Calculated properties

ωB97M-V//ωB97X-D3(BJ) run on gas-phase dissociative electron attachment e⁻ + GeMeCl3 → GeMeCl2 + Cl⁻ (remark: not checked against measurements) finished: thermochemical threshold at 0 K = 0.43 eV
r2SCAN+rVV10//rev-vdW-DF2 run on BH₃ adsorbed on the Ru(0001) surface precovered with 5.9 × 10^14 Cl atoms/cm², periodic surface cell of 1.02 square nanometres (remark: the same calculation in rev-vdW-DF2 missed its lab check on clean surfaces) finished: binding energy to the surface (negative if bound) = -2.40 eV, adsorption energy penalty vs. the clean surface (positive = weaker binding) = 0.94 eV
HISS run on interstitial H in amorphous InGaZnO4 of low density (5.53 g/cm³), 168-atom sample no. 7, Fermi level at the conduction band minimum, against ½H2 (remark: a learned potential made the glass; not checked against measurements) finished: E_f at the most stable site (q = +1) = -0.80 eV, formation energy at the most stable site in charge state -1 (hydride only at charge -1) = -0.34 eV
RPBE on rescaled r2SCAN geometries run on Cu (Fm-3m), free-standing 2.28 nm thick (110) film, 18 atomic layers (remark: not checked against measurements) finished: energy ΔE above the bulk crystalline phase (T = 0 K) = 0.085 eV atom⁻¹, excess energy normalized by the nominal surface area at 0 K = 1.29 J/m²
HSE run on monoclinic HfO₂, Y_{Hf}, Q = +1, S = 1, ~C1 (remark: a lower, rearranged state exists) finished: summed spin population Σρ(Hf) = -0.07 electrons, summed spin population Σρ(O) = 2.08 electrons, summed spin population Σρ(Y) = 0.00 electrons
optB88-vdW//r2SCAN+rVV10 run on H–Si(110) (every top-layer Si singly H-terminated), reaction Si-H* + SiCl4 → Si-SiCl3* + HCl, 1.25 nm² periodic slab model (remark: not checked against measurements) finished: reaction energy with the products still adsorbed, referenced to the separated reactants = 0.34 eV, reaction energy from the separated reactants to the separated products = 0.60 eV, by-product desorption energy = 0.26 eV
r²SCAN run on amorphous In-Zn-O with In:Zn = 1:1, O atom (bonded to 2 In and 2 Zn; 3.52 Å from the defect) at interstitial H (charge -1; as H on metal; nearest metals In at 2.0 Å, In at 2.0 Å, Zn at 2.8 Å, In at 2.9 Å and In at 3.8 Å) (remark: not checked against measurements; a learned potential made the glass; usually not the lowest form at this charge; without the cell's charged background, about 0.2 eV higher per unit of positive charge; with the core hole its sign may differ) finished: initial-state ΔBE(O 1s) vs. the O mean in the defect-free film = 0.00 eV, initial-state contribution to the O 1s binding energy shift, referenced to the same atom with no defect present = 0.04 eV
r2SCAN+rVV10 run on F adsorbed on clean Al(110), coverage 6.7 nm⁻², reaction HF(g) → F(surface) + 1/2 H2(g), in-plane supercell area: 0.90 nm2 (remark: this method missed its lab check; a rebuilt layer, which a real surface needn't reach) finished: average ΔE of reaction over the coverage range from zero to the present coverage = -2.00 eV
ωB97M-V//r2SCAN+rVV10 with a CCSD(T) cluster correction run on amorphous SiO₂ surface with an OH density of 4.1 nm⁻², etch step (*O)SiF3 + HCl(g) → *OH + SiClF3(g) (HCl breaking the last Si-O back bond; once the site has reacted with 2 HF), four-coordinate silicon site, initial bond distances 1.56, 1.57 and 1.57 Å to fluorine and 1.60 Å to oxygen, 1.45 nm² cell (remark: not checked against measurements; one patch of a glass that a learned potential made; one site of one small amorphous model; the surface is metastable, as it has a lower form) finished: reactant adsorption energy before reaction (negative means binding) = -0.35 eV, reaction energy from the separated reactants to the separated products = 0.62 eV, ΔE from separated reactants to adsorbed products, prior to desorption = 0.24 eV
transition-state theory on optB88-vdW//r2SCAN+rVV10 run on bare Mo(110), MoO2Cl2 adsorbed on a full inhibitor layer of methanesulfonic acid (bound by MeSO3H → CH3SO3* + ½ H2; 5.9 per nm²), less one molecule per cell,, 1.54 nm² cell (remark: not checked against measurements; the reference layer relaxed to a lower form; with estimated vibrations) finished: Arrhenius parameter Ea of molecular desorption at 400 °C = 1.20 eV, log10 of the first-order rate constant for molecular desorption in s⁻¹ at 250 °C = 6.6, log10 of the first-order rate constant for molecular desorption in s⁻¹ at 400 °C = 9.2, log10 of the first-order rate constant for molecular desorption in s⁻¹ at 550 °C = 10.8
transition-state theory on optB88-vdW//r2SCAN+rVV10 run on bare TiN(100), reaction Mo(cht)(CO)3 → C10H7MoO3* + H* (by C-H scission, on the surface's metal atoms; Mo(cht)(CO)3 = tricarbonyl(cycloheptatriene)molybdenum), 1.16 nm² cell, gas at 10 Pa (remark: r2SCAN+rVV10 missed its lab check on sticking probabilities; the adsorbed molecule has a nearly broken bond; with estimated vibrations) finished: log10 of the rate constant from the adsorbed state in s⁻¹ at 250 °C = -2.9
RPBE run on Al₃Zr (I4/mmm), V_Al-V_Zr divacancy, ZrAl3 prototype, tI16 (remark: the same calculation in r2SCAN missed its lab check on diffusion in compounds) finished: effective formation energy at 300 °C and exact stoichiometry = 2.71 eV
RPBE-D3//r2SCAN+rVV10 run on dimethylaluminum chloride on clean GaAs(110), adsorbed as the whole molecule, 0.74 per square nanometre (remark: the same calculation in r2SCAN+rVV10 missed its lab check; counts from the monomer, though the vapour can be largely dimers) finished: ΔE_ads (negative means binding) = -1.32 eV
harmonic transition-state theory on RPBE//rev-vdW-DF2 run on CH₃NC(CH₂)NCH₂* → CH₃NCCH₂* + CH₂N* on Si-terminated NiSi₂(111) finished: lg(k_fwd/s⁻¹) at 200 °C = 4.8, lg(k_fwd/s⁻¹) at 300 °C = 6.5, lg(k_fwd/s⁻¹) at 400 °C = 7.7, lg(k_rev/s⁻¹) at 300 °C, site-normalised, unit coverages = 5.7
HSE06 on r2SCAN+rVV10 geometries run on polar orthorhombic (Pca21) HfO2 with Ti on 6.25% of the cation sites, (001) film at -2% biaxial strain, one quasi-random Hf30Ti2O64 cell, uniform polarization reversal through the tetragonal structure finished: theoretical energy band gap (at the transition state) = 4.76 eV
r2SCAN+rVV10 run on m-ZrO₂ (011) slab in vacuum (P21/c, 8 cation layers), after adsorption of 1 HF per 38 Å² on each of the two surfaces (remark: not checked against measurements) finished: mean QTAIM charge of the cations in cation plane 1 from the surface (top and bottom averaged) = 2.68 e, mean QTAIM charge of the cations in cation plane 2 from the surface (top and bottom averaged) = 2.67 e, mean QTAIM charge of the cations in cation plane 3 from the surface (top and bottom averaged) = 2.68 e, mean QTAIM charge of the cations in cation plane 4 from the surface (top and bottom averaged) = 2.67 e